Simulation summary

We ran AMSET (on r2SCAN's bands) on ordered ZnSnSb0.5P1.5 (C2, monoclinic) and found that its electron mobility (μe) of the cell's absorber is 3995.9 cm² V⁻¹ s⁻¹ and its hole mobility in the cell is 599.5 cm² V⁻¹ s⁻¹.
When LiBi2Cl7 (P-1, triclinic) is calculated with AMSET (on r2SCAN's bands), the electron mobility (μe) of the cell's absorber is 1.2 cm² V⁻¹ s⁻¹ and the hole mobility in the cell is 1.6 cm² V⁻¹ s⁻¹.
When Ca2PI (R-3m, rhombohedral) is calculated with AMSET (on r2SCAN's bands), the electron mobility (μe) of the cell's absorber is 26.5 cm² V⁻¹ s⁻¹ and the hole mobility in the cell is 4.2 cm² V⁻¹ s⁻¹.
When HgBeTe2 (I-42d, tetragonal) is calculated with AMSET (on r2SCAN's bands), the electron mobility (μe) of the cell's absorber is 69.0 cm² V⁻¹ s⁻¹ and the hole mobility in the cell is 51.6 cm² V⁻¹ s⁻¹.
When YIn3Se6 (R3, rhombohedral) is calculated with AMSET (on r2SCAN's bands), the electron mobility (μe) of the cell's absorber is 337.7 cm² V⁻¹ s⁻¹ and the hole mobility in the cell is 13.0 cm² V⁻¹ s⁻¹.
We ran AMSET (on r2SCAN's bands) on LiGe3SbTe5 (R3m, rhombohedral) and found that its electron mobility (μe) of the cell's absorber is 185.7 cm² V⁻¹ s⁻¹ and its hole mobility in the cell is 116.9 cm² V⁻¹ s⁻¹.
We ran AMSET (on r2SCAN's bands) on Mg2Si2AsP3 (C2) and found that its electron mobility (μe) of the cell's absorber is 395.0 cm² V⁻¹ s⁻¹ and its hole mobility in the cell is 231.5 cm² V⁻¹ s⁻¹.
We ran AMSET (on r2SCAN's bands) on Cu2SiSe3 (Cc, monoclinic) and found that its electron mobility (μe) of the cell's absorber is 1402.2 cm² V⁻¹ s⁻¹ and its hole mobility in the cell is 142.6 cm² V⁻¹ s⁻¹.
When monoclinic zinc diarsenide is calculated with AMSET (on r2SCAN's bands), the electron mobility (μe) of the cell's absorber is 1196.9 cm² V⁻¹ s⁻¹ and the hole mobility in the cell is 343.4 cm² V⁻¹ s⁻¹.
When Sr3Ga2O6 (I4/mmm, tetragonal) is calculated with AMSET (on r2SCAN's bands), the electron mobility (μe) of the cell's absorber is 64.0 cm² V⁻¹ s⁻¹ and the hole mobility in the cell is 11.6 cm² V⁻¹ s⁻¹.
We ran AMSET (on r2SCAN's bands) on palladium diphosphide (PdP2) (C2/c, monoclinic) and found that its electron mobility (μe) of the cell's absorber is 2656.1 cm² V⁻¹ s⁻¹ and its hole mobility in the cell is 249.2 cm² V⁻¹ s⁻¹.
We ran AMSET (on r2SCAN's bands) on monoclinic gallium(III) selenide and found that its electron mobility (μe) of the cell's absorber is 213.6 cm² V⁻¹ s⁻¹ and its hole mobility in the cell is 27.0 cm² V⁻¹ s⁻¹.
We ran AMSET (on r2SCAN's bands) on orthorhombic yttrium fluoride and found that its electron mobility (μe) of the cell's absorber is 2.2 cm² V⁻¹ s⁻¹ and its hole mobility in the cell is 0.5 cm² V⁻¹ s⁻¹.
We ran AMSET (on r2SCAN's bands) on MgHg2Cd2Te5 (I-4m2) and found that its electron mobility (μe) of the cell's absorber is 801.8 cm² V⁻¹ s⁻¹ and its hole mobility in the cell is 30.6 cm² V⁻¹ s⁻¹.
We ran AMSET (on r2SCAN's bands) on LiSi3P3 (Pmc21, orthorhombic) and found that its electron mobility (μe) of the cell's absorber is 76.4 cm² V⁻¹ s⁻¹ and its hole mobility in the cell is 46.0 cm² V⁻¹ s⁻¹.
We ran AMSET (on r2SCAN's bands) on ordered AgI1.5Br0.5 (P-1, triclinic) and found that its electron mobility (μe) of the cell's absorber is 8.8 cm² V⁻¹ s⁻¹ and its hole mobility in the cell is 10.4 cm² V⁻¹ s⁻¹.